DFT results

1. single H atom adsorbed on V(110): PBEsol (remark: not checked against measurements) adsorption energy from the free atom (negative if bound) -3.447 eV
2. SiH₃ on Si-terminated NbSi₂(10-12) with 16.9 Nb atoms per nm² preadsorbed, 1.53 nm² surface supercell: r2SCAN+rVV10//rev-vdW-DF2 (remark: the same calculation in rev-vdW-DF2 missed its lab check on clean surfaces; the surface itself rearranges; the layer rearranges into a lower form than its reference; an adsorbed state may be short-lived; the layer is metastable) formation energy (against SiH4(g) and H2(g)) -2.45 eV, change in adsorption energy from the clean surface (positive if weaker) -1.48 eV
3. α-quartz SiO₂(0001), geminal silanol density 9.7 nm⁻², OH-to-Cl conversion 6.3 nm⁻², recoil ejection of SiCl2 from the surface, center-of-mass impulse on SiCl₂ along the outward normal, with its Si atom 3.86 Å below the highest atom and 2 Si-O bonds to the substrate, cell area 1.44 nm², T = 0 K: r2SCAN (remark: not checked against measurements) frozen-atom removal energy (to take neutral SiCl2 far away with every atom frozen) 10.25 eV
4. wurtzite GaN [P63mc], Fe on Ga's site next to Ge on Ga's site, charge 0, spin 2, about C1 symmetry, nucleus: Ge with 4 N at 1.83 to 1.89 Å, part of the defect, 3.22 Å from the atom with the most spin: DD-PBE0 on HSE06 geometries (remark: the isotropic part lacks core polarization) isotropic ⁷³Ge hyperfine coupling a 0.16 MHz, axial ⁷³Ge hyperfine coupling b (A∥ = a + 2b) -0.06 MHz
5. a 2-atom Pt cluster on Mo(110), with half a layer of O in threefold hollows (2×1), lowest form found, including any reaction with the surface: r2SCAN+rVV10 (remark: this method missed its lab check; may include a change of the surface itself; it reacts with the surface, and a lower structure may well be missing) binding energy per atom against isolated adatoms (positive if bound) 0.18 eV, energy per atom relative to the bulk metal 0.25 eV, binding energy per atom against free atoms (positive if bound) 5.86 eV
6. the gas-phase abstraction NiCl2 + GeH3 → NiCl + GeH3Cl: PW6B95-D3(BJ)//ωB97X-D3(BJ) (remark: the same calculation in ωB97M-V missed its lab check on activation energies) transition-state enthalpy at 298 K (relative to the separated reactants, doublet path, step 1 of 2) -155.5 kJ/mol
7. MoI₃/Mo₃Si(110) (Si-terminated, Si precoverage 17.7 nm⁻²), 1.35 nm² surface supercell: r2SCAN+rVV10//rev-vdW-DF2 (remark: the same calculation in rev-vdW-DF2 missed its lab check on clean surfaces; the surface itself rearranges; the search may have missed a lower arrangement of the layer) adsorption energy (negative if bound) -4.90 eV, change in adsorption energy from the clean surface (positive if weaker) 0.09 eV
8. non-crystalline In-Ga oxide of metal composition In:Ga = 2:1, In atom (bonded to 6 O; 2.98 Å from the defect) at an O vacancy holding one H (charge +1; as H on metal; the missing O was bonded to 4 In; nearest metals In at 2.0 Å, In at 2.3 Å, In at 2.4 Å, In at 2.5 Å and In at 3.3 Å): r2SCAN (remark: such values missed their lab check, which had only other elements; a learned potential made the glass; includes a lasting rearrangement of the glass) quadrupole coupling C_Q of ¹¹⁵In 191 MHz, field-gradient asymmetry η 0.71
9. the gas-phase dissociative ionization e⁻ + PMe2(SiMe3) → PMe2 + SiMe3⁺ + 2 e⁻: PBE0-D3(BJ)//ωB97X-D3(BJ) (remark: not checked against measurements) thermochemical threshold energy at 0 K 9.20 eV
10. HfZrO₄ [No. 7], Hᵢ–Y(Hf), polar orthorhombic phase, Hf and Zr in alternate (001) planes, charge -1, spin 1/2, about C1 symmetry, nucleus: H with 1 O at 1.02 Å, 1 Y at 2.41 Å, 1 Hf at 2.42 Å and 1 Zr at 2.57 Å, part of the defect, 2.57 Å from the atom with the most spin: r2SCAN on HSE06 geometries (remark: this charge is never the stable one) isotropic ¹H hyperfine coupling a 42.1 MHz, axial ¹H hyperfine coupling b (A∥ = a + 2b) 20.0 MHz, net spin on the atom (in its Voronoi cell) 0.226 electrons
11. Si(100)-(2×1), with one OH and one H on each dimer, and every OH on the same side of the row, C atom (in C8H25N4Zr; bonded to 3 H and N; one of 8 alike) of reacted Zr(NMe2)4 (turned into C8H25N4Zr (with H from the slab, on O)), coverage 0.85 per nm²: HSE06 ΔSCF on r2SCAN+rVV10 geometries (remark: not checked against measurements; the surface is metastable, as it has a lower form; other products may be lower) core-level C 1s binding-energy shift (relative to C bonded to 3 H and N in gaseous Zr(NMe2)4, a mean over 8 such atoms) -0.75 eV
12. amorphous Ga₂O₃, O vacancy holding one H (charge 0; as H on metal; the missing O was bonded to 4 Ga; nearest metals Ga at 1.7 Å, Ga at 2.2 Å, Ga at 2.2 Å, Ga at 2.3 Å and Ga at 3.4 Å): r2SCAN (remark: not checked against measurements; a learned potential made the glass; this form is never the stable one in HSE06) standard deviation of the whole ESR pattern from In, Ga and H hyperfine splittings 195.0 mT, standard deviation of the whole ESR pattern from In, Ga and H hyperfine splittings (without the nucleus that adds most) 10.0 mT, participation ratio of the spin (as a share of a cell of about 180 atoms) 0.020
13. excess Co atom in non-crystalline TeO₂, charge state +2, ground-state site in each structural model, averaged over models: r2SCAN (remark: this method missed its lab check; a learned potential made the glass) distance from Co to its nearest atom 1.90 Å
14. the reaction CH3NH2* → CH3NH* + H* on Pt(111): r2SCAN+rVV10//rev-vdW-DF2 (remark: the same calculation in rev-vdW-DF2 missed its lab check) activation barrier from the adsorbed reactant 1.37 eV, energy of the transition state relative to the gas-phase reactant -0.28 eV
15. hydroxylated bixbyite In₂O₃(111) surface with 3.4 bridging OH groups per nm², C atom (in CH4InO; bonded to 3 H and In) of the adsorbed product of the step O-InMe2* + H2O → O-InMe(OH)* + CH4 (earlier: InMe3 binds at O-H and loses Me as CH4), at a coverage of 0.56/nm²: HSE06 ΔSCF on r2SCAN+rVV10 geometries (remark: not checked against measurements; the product may have lower forms) core-level C 1s binding-energy shift (relative to C bonded to 3 H and In in gaseous InMe3) -0.61 eV
16. (2×1)-reconstructed Si₀.₅Ge₀.₅(100) surface with each dimer atom terminated by one hydrogen atom, etch step Cl2(g) → Cl (on a further Ge) + Cl (on a further Si), with the surface's Si-Ge parted (the first reaction of Cl2 near the Ge-Si back bond of (*Ge)(*Si)(*SiH)GeH), at a site with one Ge that starts bonded to H at 1.54, Si at 2.40, Si at 2.46 and Ge at 2.44 Å, 1.22 nm² cell: r2SCAN+rVV10 (remark: one random arrangement of the alloy) Cl-Cl distance at the transition state (a bond that the reaction breaks) 2.27 Å